Formula, Symmetry, Case, Functional, Remark, Result
hydroxylated (001) surface of anatase TiO2 with 4.7 terminal OH groups per nm², -, "O atom (in C2H3O2; bonded to C, and to Ti of the surface) of the adsorbed product of the step OH* + AcOH → OAc* + H2O, adsorbate coverage of 0.78 per nm²", PBEsol ΔSCF on r²SCAN+rVV10 geometries, not checked against measurements; the real surface's full reconstruction is left out; the product may have lower forms, O 1s core-level shift (CLS) from the line of O bound to C in gas-phase AcOH -0.85 eV
SnF4⁺ + CO + 2e⁻ channel in electron ionization of gas-phase SnF4(CO), -, -, CCSD(T)//ωB97X-D3(BJ), not checked against measurements, thermochemical onset at 0 K 14.59 eV
C, Fd-3m, "N on C's site, net spin 0 μB at charge +1 and 1 μB at charge 0", r²SCAN + one-dimensional multiphonon theory with HSE06 coupling, "the carrier changes its orbital on the way; such values missed their lab check badly, and real capture can be far faster", "hole capture cross-section σp at 300 K via direct multiphonon emission, defect charge q = 0 before capture 1.2e-24 cm²"
"scission of the Zn-O linkage in Zn(OH)(H2O)2-OGa(OH)2(H2O), a cluster model for an oxide containing In, Ga, Zn or Sn such as IGZO or ITO, by H2C2O4 in water", -, "extra explicit waters: 3, etchant: 1 M, path: new group binds to the metal first", r²SCAN-D4/SMD//B3LYP-D4, "this method missed its lab check; includes the metal's uptake of water; the metal may hold too few waters; forms with a further bridge, which can be much lower, were left out", "Gibbs energy change ΔG for forming the prereaction complex from the separated reactants at 25 °C -73.1 kJ mol⁻¹; ΔG(INT1) at 25 °C relative to separated reactants (scissile bond intact, incoming non-water ligand coordinated to the metal) -77.0 kJ mol⁻¹; Gibbs free energy of TS2 (Zn–O bond formation) relative to the separated reactants at 25 °C -55.7 kJ mol⁻¹; Gibbs energy of the 2nd intermediate with respect to the infinitely separated reactants at 25 °C (bond retained, new group other than water coordinated to the metal) -76.4 kJ mol⁻¹; free energy of the third transition state (Zn-O bond breaking) with respect to the isolated reactants at 25 °C -49.5 kJ mol⁻¹"
A-type La2O3, -, "Si on the La site neighboring a vacant O site, charge +2, spin 1/2, on the O site with 6 La at a mean 2.73 Å, about Cs symmetry, nucleus: La with 6 O at 2.33 to 2.66 Å, 3.85 Å from the atom with the most spin, mean of 2 alike", DD-PBE0 on HSE06 geometries, -, net spin within the atom's Voronoi cell 0.151 electrons
CuAl, C2/m, "interstitial F next to a vacancy of Cu, vacancy on the 2a Cu site, cell with β = 125°", r²SCAN, not checked against measurements; a lower pair with a displaced host atom isn't counted, ΔEf relative to the most stable F site (Cu-rich limit set by E_f = 0 for a native defect) 0.10 eV; ΔEf relative to the most stable F site (Al-rich limit set by E_f = 0 for a native defect) 0.10 eV; relative formation energy of F (most stable site = 0) at chemical potentials midway between the two limits 0.10 eV
intermediate in the aqueous cleavage of the Si-Si bond of SiH2F-SiH3 (a cluster model of silicon) by OH⁻ with N(CH3)4⁺, -, "3 further explicit waters, etchant at 1 mol/L, its parts already together, associative path; at this point: adduct", B3LYP-D4/C-PCM, -, Si–Si(leaving group) distance 2.361 Å; interatomic distance between Si and O in the new bond 1.840 Å; angle subtended at the central atom by the added group and the leaving group 96 °
4H-SiC, -, "Mg on the Si site neighboring P on the C site, 4H polytype, charge 0, spin 1/2, on the quasi-cubic site of C and the quasi-cubic site of Si, about Cs symmetry, nucleus: Mg with 4 C at 2.03 to 2.53 Å and 1 P at 2.34 Å, part of the defect, 2.13 Å from the atom with the most spin", PBEsol on HSE06 geometries, -, ²⁵Mg nuclear quadrupole coupling constant -13.9 MHz; net spin within the atom's Voronoi cell 0.043 electrons
elementary step SiH2Cl2* → SiHCl2* + H* on the Si termination of TaSi2(10-12) at 15.7 nm⁻² F precoverage, -, supercell area of 1.53 nm², harmonic transition-state theory on optB88-vdW//rev-vdW-DF2, the same calculation in rev-vdW-DF2 missed its lab check on clean surfaces' barriers; the layer has a lower arrangement that the search missed; the surface itself rearranges; counts from the reactant's rearranged layer; the search may have missed a lower arrangement of the layer; may include a further rebuilding of the surface, "log10 of the reactive sticking probability at 300 °C, assuming no blocking by the layer -15.4"
cubic Y2O3, "Ia-3, no. 206", "Ge on the Y site neighboring Zr on the Y site, charge +1, spin 1/2, on the Y site with 6 O at a mean 2.28 Å and the Y site with 6 O at a mean 2.28 Å, about C1 symmetry, nucleus: O with 1 Zr at 2.00 Å and 2 Y at 2.21 to 2.30 Å, 3.04 Å from the atom with the most spin", PBEsol on HSE06 geometries, "this charge is never the stable one; the sign means little, as η is near 1", ¹⁷O CQ -1.11 MHz
β-Si3N4, P63/m, "C on Si's site next to Mg on Si's site, in its lowest form at each charge", HSE, the supercell may bias an open shell's anisotropy; not checked against measurements, "lowest principal value of the force dipole tensor at defect charge q = -1, Fermi level at the top of the valence band (positive when it dilates the crystal) -1.0 eV; intermediate principal component of the defect elastic dipole in charge state -1, Fermi energy at the valence-band maximum, positive for a defect that expands the host 2.0 eV; P1 in the -1 charge state for EF = Ev (elastic dipole principal values ordered P1 ≥ P2 ≥ P3, positive for dilatation of the crystal) 21.5 eV"
a regular Si atom (as a self-trapping site) near the interface of monoclinic HfO2(001) on amorphous SiO2, -, "0.6 Å into the amorphous SiO2 from interface 1, at a site bonded to 4 O", HSE, one site in one model; a metastable level; the carrier is trapped on other atoms nearby; involves a charge at which the stack's own anions bond to each other; this method missed its lab check, trap level Et(+2/+1) above EV of monoclinic HfO2 1.32 eV; (+2/+1) charge-state transition energy measured downward from the bottom of the monoclinic HfO2 conduction band 4.36 eV; +2/+1 CTL referenced to the VBM of amorphous SiO2 1.86 eV; (+2/+1) charge transition level below the CBM of amorphous SiO2 5.61 eV
In–As bond oxidation in In(OH)2(H2O)-AsH2 (InAs cluster model) by aqueous H2O2, -, "extra explicit H2O: 2, etchant: 1 mol/L, reaction type: multistep oxidation", ωB97M-V/C-PCM//B3LYP-D4, this method missed its lab check; includes the metal's uptake of water; the metal may hold too few waters, "Gibbs energy change ΔG for forming the prereaction complex from the separated reactants at 25 °C -17.1 kJ mol⁻¹; Gibbs free energy of the first transition state (In-O bond formation and H transfer) relative to the separated reactants at 25 °C 25.4 kJ mol⁻¹; Gibbs free energy of the intermediate (bond intact, new non-water ligand on the metal) relative to the separated reactants at 25 °C -18.9 kJ mol⁻¹; product-complex free energy at 25 °C, referenced to the free reactants -273.1 kJ mol⁻¹"
Ni_i in a-SiBCN:H (8% H), -, "total charge -1, EF halfway between the band edges, sample mean over cells with the metal at each cell's lowest-energy site", r²SCAN, not checked against measurements; the glass is a bond-switching model; the guest binds to a flaw of the glass in some cells; the glass settled further in some cells, E_sol (ref. bulk Ni) 0.99 eV; solution energy referenced to the isolated Ni atom -3.60 eV
a-In–Ga–Zn–O with cation ratio In:Ga:Zn = 10:1:1, -, "In atom (with a share of the trapped electrons; neighbours O at 2.17, 2.19, 2.20 and 2.39 Å; nearest metal In at 2.97 Å; 1.95 Å from the defect) at an O vacancy with one H 3.6 Å away (charge -1; as H on metal; the missing O was bonded to 3 In and 1 Zn; the metals nearest to the vacant site are In at 1.7 Å, In at 2.0 Å, In at 2.3 Å, In at 3.5 Å and In at 3.9 Å)", HSE06 ΔSCF on r²SCAN geometries, "not checked against measurements; a learned potential made the glass; it may ionize in a larger cell; metals trap two of the electrons, and in HSE06 such forms are almost never as stable as charge +1; without the cell's charged background, about 0.2 eV higher per unit of positive charge", ΔEB(In 3d) with respect to the pristine-film In average -0.76 eV
unmodified GaN (10-10) surface, -, "ordered monolayer of the sulfonic acid C18H38O3S (R-SO3H → RSO3* + H*, R = octadecyl, H* on a surface anion), 2-molecule cell, 2.43 molecules/nm²", BEEF-vdW on rev-vdW-DF2 geometries, not checked against measurements, reaction energy per molecule relative to the uncoated surface and gas-phase molecules (negative = favorable) -4.67 eV
diamond cubic Si, Fd-3m, "Cd on Si's site, net spin 1 μB at charge -1 and 0 μB at charge -2", r²SCAN, such energies were too low in their lab check, "photon energy of vertical emission on electron capture at charge -1, if radiative 0.07 eV; vertical photoionisation energy for electron release from charge state -2 0.20 eV; Eem for hole capture at q = -2 (vertical, if radiative) 0.57 eV; vertical excitation energy from the VBM to the defect level, initial charge state -1 0.70 eV"
rhombohedral YOF, R-3m, Rh on Y's site, HSE, less sure for a partly filled d or f shell; the host's gap may be too narrow, (2+/+) double donor level above the valence band 1.72 eV; (2+/+) double donor level below the conduction band 4.92 eV; (+/0) donor level above the valence band 2.12 eV; (+/0) donor level below the conduction band 4.52 eV; (0/-) acceptor level above the valence band 2.71 eV; (0/-) acceptor level below the conduction band 3.93 eV
"hydroxylated MgO(111), with 13.1 bridging OH per nm²", -, "band of the rock of CH3 bonded to N (the highest in wavenumber of 3 such; 3 modes per cell) at the reacting site after the step O-H* + Hf(NMe2)4 → O-Hf(NMe2)3* + HNMe2, 0.9 nm² cell", rev-vdW-DF2, not checked against measurements; the product may have lower forms, IR intensity per cell with the field normal to the surface 13 km/mol
bare (100) facet of NiO, -, "etch step SF4(g) → F (on 1 Ni) + SF3 (on 2 Ni and 1 O), with the surface's Ni-O parted (SF4 breaking its S-F bond), 1.38 nm² supercell", r²SCAN+rVV10, not checked against measurements; no Hubbard U; the path starts from an adduct; the saddle covers only a later part of the step, "intrinsic barrier from the adsorbed state 0.55 eV; relative energy of the transition state, with the separated reactants as zero -0.62 eV; overall barrier (largest rise from any state to a later one) 0.55 eV"
the reactant complex of the gas-phase abstraction Si(CH3)3(N(CH3)2) + Cl → Si(CH3)3(N(CH2)(CH3)) + HCl, -, doublet, PW6B95-D3(BJ)//ωB97X-D3(BJ), not checked against measurements, 298 K enthalpy referenced to the isolated reactants -106.3 kJ mol⁻¹
amorphous Ga-Zn-O with Ga:Zn = 1:1, -, "O atom (bonded to 1 Ga and 2 Zn; 3.33 Å from the defect) at an O vacancy holding two H (charge 0; as two H on metals; the missing O was bonded to 2 Ga and 1 Zn; nearest metals Ga at 1.8 Å, Ga at 1.9 Å, Zn at 2.4 Å, Zn at 2.6 Å and Ga at 3.4 Å)", r²SCAN, not checked against measurements; a learned potential made the glass; includes a lasting rearrangement of the glass; with the core hole its sign may differ, initial-state O 1s core-level shift (CLS) from the mean O binding energy in the defect-free film 0.10 eV; defect-induced initial-state shift in the O 1s binding energy of the same atom 0.11 eV
ordered Mg0.5Zn0.5Se, "P-4m2, no. 115", "Hf on the Zn site, atomically ordered alloy", r²SCAN+rVV10 with HSE06 band edges, -, ZPL energy for hole capture by the +1 charge state 1.96 eV; reorganisation energy λ for hole capture by a centre of charge +1 0.28 eV; average phonon energy ⟨ħω⟩ for hole trapping at a defect of charge +1 28 meV; lower bound to the Huang-Rhys S factor for hole capture at a centre in charge state +1 10.1; classical barrier height Eb for nonradiative h⁺ capture at q = +1 2.50 eV; emission FWHM at 300 K for hole capture in charge state +1 0.30 eV
the reaction CH3CH(CH3)OH* → CH3CH(CH2)OH* + H* on Ru(0001) precovered with 9.8 O per nm², -, 1.02 nm² cell, harmonic transition-state theory on optB88-vdW//rev-vdW-DF2, "the same calculation in rev-vdW-DF2 missed its lab check on clean surfaces' barriers; the barrier may be too high, as the path starts above the reactants' lowest state; may be too fast, as any rise to the separated fragments isn't counted", decadic logarithm of the forward rate coefficient in s⁻¹ at 200 °C 1.2; decadic logarithm of the forward rate coefficient in s⁻¹ at 300 °C 3.0; decadic logarithm of the forward rate coefficient in s⁻¹ at 400 °C 4.2
sapphire (Al2O3), -, "F on the O site neighboring Zn on the Al site, charge +1, spin 1/2, about C1 symmetry, nucleus: O with 3 Al at 1.91 to 2.00 Å, with the most spin", r²SCAN on HSE06 geometries, in a test radical the isotropic part was over 25% off the all-electron value, isotropic ¹⁷O hyperfine constant A_iso -74.4 MHz; ¹⁷O anisotropic hfi parameter (A∥ − a)/2 -88.9 MHz
bare NiAl(110), -, "ordered monolayer of the carboxylic acid C8H8O2 (R-COOH → RCOO* + ½ H2, R = benzyl)", rev-vdW-DF2, "not checked against measurements; a small difference, which magnifies errors", ΔE_rxn per additional molecule for a coverage change from 3.46 to 4.33 nm⁻² (exothermic if negative) -1.6 eV
polar Pca2₁ phase of HfO2 with 6.25 cat.% Nd and compensating vacancies on 1.56% of O sites, -, "(001) film, εxx = εyy = 0%, single SQS cell (Hf30Nd2O63), lowest unconstrained switching pathway found, 32 f.u. switched", r²SCAN+rVV10, 4f levels left out, volume per cation at the transition state 34.07 Å³; theoretical VBM–CBM gap (at the transition state) 3.98 eV
addition WOCl4(g) + HF(g) → W(OH)Cl4F(g), -, -, transition-state theory with Eckart tunneling on ωB97M-V//ωB97X-D3(BJ), not checked against measurements; may be far slower at low pressure, log10 of the high-pressure-limit rate constant (cm³ molecule⁻¹ s⁻¹) at 100 °C -24.4; log10 of the high-pressure-limit rate constant (cm³ molecule⁻¹ s⁻¹) at 200 °C -22.1; log10 of the high-pressure-limit rate constant (cm³ molecule⁻¹ s⁻¹) at 300 °C -20.5; log10 of the high-pressure-limit rate constant (cm³ molecule⁻¹ s⁻¹) at 400 °C -19.4
interstitial B at the coincidence interface of tetragonal MoSi2(110) with Ti-terminated TiN(111), -, "area per solute 0.71 nm², supercell with 4:9 surface cells, rotation angle 0.1°, in-plane strains in TiN of 0.9% and 0.6%", r²SCAN, "not checked against measurements; an idealized interface, with no sites tried inside the TiN; the conductor would break within itself first", "ΔEFS of an interstitial solute, bulk MoSi2 site to MoSi2 fracture surface (negative if bound) -1.52 eV"
bare AlN(10-10), -, "ordered monolayer of the thiol C11H22S (R-SH → RS* + H*, R = undec-10-enyl, H* on a surface anion), 2.59 molecules per nm², 2 per cell", rev-vdW-DF2, not checked against measurements, reaction energy per molecule relative to the uncoated surface and gas-phase molecules (negative = favorable) -3.81 eV; monolayer formation energy per unit area from the uncoated surface and the gas (negative if favourable) -9.9 eV/nm²
the first transition state in the aqueous cleavage of the Si-P bond of SiH2(OH)-PH2 (a cluster model of phosphorus-doped silicon) by F⁻ with NH4⁺, -, "3 further explicit waters, etchant at 1 mol/L, its parts already together, associative path; at this point: Si-F forms", ωB97M-V/SMD//B3LYP-D4, -, Si-P Wiberg bond order (bond to the leaving group) 0.93; intrinsic atomic orbital partial charge on the central silicon atom 1.02 e; leaving P atom charge (IAO) -0.19 e; Wiberg bond order (WBO) of the forming silicon–fluorine bond 0.18
amorphous InGaZnO4 (cooled at 3 K/ps), -, "O atom (bonded to 1 In, 1 Ga and 2 Zn; 3.12 Å from the defect) at an O vacancy holding one H (charge -1; as H on metal; the missing O was bonded to 1 In, 1 Ga and 2 Zn; nearest metals Zn at 1.3 Å, Ga at 1.9 Å, Zn at 1.9 Å, In at 2.6 Å and Ga at 3.2 Å)", LAK on r²SCAN geometries, "such values missed their lab check; a learned potential made the glass; it may ionize in a larger cell; metals trap two of the electrons, and in HSE06 such forms are almost never as stable as charge +1", nuclear quadrupole coupling constant C_Q of ¹⁷O -1.28 MHz